## O vacancy near the interface of HfO2/SiO2 on Si(001) (model 2), 0.5 Å into the Si from interface 1, the upper (001) face of Si against SiO2, total charge 0, reaction: Si-Si + H2O → Si-OH + H-Si
HISS + transition-state theory with a kT/h prefactor results
remark: one path at one site in one model; not checked against measurements
order of magnitude, log10(k/s⁻¹), of the forward rate with zero-point vibrational energy correction at 125 °C: -5.4
order of magnitude, log10(k/s⁻¹), of the forward rate with zero-point vibrational energy correction at 400 °C: 2.3
zero-point-corrected log10 of the reverse reaction rate in s⁻¹ at 125 °C: -10.8
zero-point-corrected log10 of the reverse reaction rate in s⁻¹ at 400 °C: -0.9

## diamond (carbon), substitutional Al impurity paired with a substitutional O impurity, charge -2, spin 1/2, about C1 symmetry, nucleus: O with 1 C at 1.29 Å and 1 Al at 1.64 Å, part of the defect, 1.88 Å from the atom with the most spin
PBEsol on HSE06 geometries results
¹⁷O isotropic hyperfine coupling constant: -163 MHz
anisotropic ¹⁷O hyperfine coupling constant b (A∥ = a + 2b): -16.3 MHz
oxygen-17 quadrupole coupling constant (QCC): -9.09 MHz
atomic spin population (Voronoi partitioning): 0.119 electrons

## the reaction SiH2Br2* → SiHBr2* + H* on Mo/Si-terminated tetragonal MoSi2(110)
RPBE//rev-vdW-DF2 results
remark: it probably has a faster way to split; no saddle was found on the path
energy barrier of the proposed pathway from the adsorbed reactant: 0.02 eV
E_max(proposed path) − E(gas-phase reactant): -0.84 eV

## α-quartz silica [P3221, #154], C on the Si site paired with F on the O site, net magnetization 0 μB (q = +1), 1 μB (q = 0), metastable geometry for q = +1
HISS results
remark: it has rearranged away from the named sites; other motions may carry the capture; such barriers missed their lab check, and real ones can be far lower
Eb (Marcus), electron capture, q = +1: 0.10 eV

## reaction in water in which the ClO⁻ anion oxidizes the Si–H bond of SiF3-H, 3 additional explicit water molecules, 1 M etchant, stepwise oxidation, alternative to the lowest pathway found
LC-ωPBE-D3(BJ)/SMD//B3LYP-D4 results
remark: this method missed its lab check; rough, as a constrained structure stands in for a saddle; only the oxidant's O transfer was searched, and its Cl transfer may be much faster
maximum Gibbs energy rise from the reactants or any minimum to a later transition state at 25 °C: 92.6 kJ mol⁻¹

## originally bare rutile-type SnO2(110) slab with 1.6 O nm⁻² removed and 2 F added in place of each, 1.29 nm² supercell
r²SCAN+rVV10 results
remark: sensitive to the slab's thickness
E_HOMO of the slab's top half (vs. vacuum level): -8.48 eV
E_LUMO − E_vac for the upper half of the slab: -6.94 eV

## amorphous In-Ga-Zn-O (In:Ga:Zn = 2:1:3), O atom (bonded to 2 In and 2 Zn; 3.83 Å from the defect) at interstitial H (charge -1; as H on metal; nearest metals Zn at 1.9 Å, In at 1.9 Å, Zn at 2.1 Å, Zn at 2.2 Å and In at 3.4 Å)
HSE06 on r²SCAN geometries results
remark: such values missed their lab check; a learned potential made the glass; usually not the lowest form at this charge; includes a lasting rearrangement of the glass
¹⁷O quadrupole coupling constant (C_Q): 2.48 MHz

## amorphous InGaO_x (In/Ga = 3/1), In atom (bonded to 6 O at 2.11 to 2.45 Å), pristine structure from quench run 6
DFT (r2SCAN) results
remark: such values missed their lab check, which had only other elements; a learned potential made the glass
C_Q(¹¹⁵In): 193 MHz
η (EFG): 0.38

## diffusion of the pair of substitutional S and a vacancy on Al sites along the (211) twin boundary in θ-CuAl2
RPBE results
remark: not checked against measurements
E_seg relative to the same defect in bulk CuAl2 (negative = bound): -0.51 eV

## clean α-Al2O3(0001) surface, F atom (bonded to C, and to Al of the surface) of intact adsorbed CH3F, adsorbate coverage of 0.73 per nm²
r²SCAN ΔSCF on r²SCAN+rVV10 geometries results
remark: its lab check passed, but had no case like this; less sure, as electrons probably drifted into a level that the hole pulls down
EB(F 1s) (adsorbate-free surface E_vac = 0, calibrated to one experimental line): 693.99 eV

## (Ba, Ta) co-doped monoclinic HfO2 (P21/c) with 6.25% Ba and 12.5% Ta on the cation sites, zero stress, one Hf26Ta4Ba2O64 special quasirandom structure (SQS)
r²SCAN+rVV10 results
mean atomic charge of Ta from Bader analysis: 3.02 e
mean atomic charge of Hf from Bader analysis: 2.72 e
mean atomic charge of Ba from Bader analysis: 1.55 e
mean atomic charge of O from Bader analysis: -1.34 e

## wurtzite aluminum nitride, Li on the Al site paired with Ti on the Al site, charge +1, spin 1, about C1 symmetry, nucleus: Li with 4 N at 1.91 to 2.28 Å, part of the defect, 2.16 Å from the atom with the most spin
hybrid DFT (HSE06) results
remark: the ground state is unsure
atomic p spin population ρp (PAW sphere): 0.008 electrons

## Si(100) slab with I surface coverage of 8.5 atoms per square nanometre, built from the bare p(2×2) surface with buckled dimers, reaction 1/2 I2(g) → I(surface), 1.18 nm² supercell
(RPA+rSE)@PBEsol//r²SCAN+rVV10 results
remark: r2SCAN+rVV10 missed its lab check on metals; a rebuilt layer, which a real surface needn't reach
integral reaction energy at this coverage, averaged from zero coverage: -1.43 eV

## 4H-silicon carbide, N on the C site paired with a Si vacancy defect, at the h site of C and the k site of Si, spin moment 1 μB in charge state 0 and 2 μB in charge state -1
HISS + one-dimensional multiphonon theory with HSE06 coupling results
remark: may be a broken-symmetry spin state; other routes probably dominate; depends on where the coupling is taken; such values missed their lab check badly, and real capture can be far faster
hole-capture cross section of the -1 charge state at 300 K, direct multiphonon process: 1.2e-22 cm²

## palladium monosilicide [Pnma, #62], freestanding 1.36-nm-diameter nanowire oriented along the [010] direction, 34 atoms per unit cell, composition Pd17Si17, T = 300 K, transport along the wire axis
PBEsol + non-self-consistent spin-orbit coupling on rescaled r²SCAN geometries results
remark: not checked against measurements
ballistic Landauer conductance: 7.97 G₀
ballistic conductance per unit cross-sectional area: 0.428 ×10¹⁵ S/m²
ballistic conductance per unit area normalised by its bulk value: 0.870
fraction of bulk conductivity at the same constant scattering time: 0.479

## A-lanthanum oxide, vanadium on the La site, charge +1, spin 1/2, about Cs symmetry, nucleus: La with 7 O at 2.33 to 2.72 Å, 3.4 Å from the atom with the most spin, mean of 2 alike
hybrid DFT (HSE06) results
atomic spin population (Voronoi partitioning): 0.000 electrons